formula	space group	case	method	remark	result
single interstitial Li atom in a-Ni₅₀Ta₅₀	-	relaxed from the largest voids, mean over sites	r2SCAN meta-GGA	a learned potential made the glass	net Bader charge on Li at the saddle point of the lowest-barrier jump 0.79 e; Bader atomic volume of Li at the saddle point of the lowest-barrier jump 2.6 Å3; Li magmom at the transition state of the easiest hop 0 μ_B; Li nearest-neighbor distance in the transition state of the easiest hop 2.04 Å
TaB2	P6/mmm	Li migration by the vacancy mechanism, on Ta's site, paired with a vacancy of Ta	r2SCAN meta-GGA	-	Q_B(Li, TS) from Bader charge analysis 0.85 e; magnetic moment of Li at the transition state 0 μ_B; transition-state relaxation volume -0.5 Å3; shortest Li-B interatomic distance at the saddle point 2.16 Å; shortest Li-Ta interatomic distance at the saddle point 2.50 Å